{"compound": "Cu2LaGe2", "space_group": "I4/mmm", "method": "PBE", "crystal density [g/cc]": 7.41, "energy relative to competing phases [meV/atom]": -56, "cohesive energy [eV atom⁻¹]": 4.31, "density of states at the Fermi level [per eV per atom]": 0.30}
{"compound": "LuHfFe4", "space_group": "F-43m", "method": "r2SCAN", "crystal density [g/cc]": 10.65, "energy relative to competing phases [meV/atom]": -2, "cohesive energy [eV atom⁻¹]": 5.05, "density of states at the Fermi level [per eV per atom]": 0.27}
{"compound": "ZnGd2S4", "space_group": "P2_1", "method": "PBE", "crystal density [g/cc]": 5.46, "cohesive energy [eV atom⁻¹]": 4.59}
{"compound": "C5N4Cl8", "space_group": "P-4", "method": "r2SCAN+rVV10", "crystal density [g/cc]": 1.77, "energy relative to competing phases [meV/atom]": 342, "cohesive energy [eV atom⁻¹]": 3.87}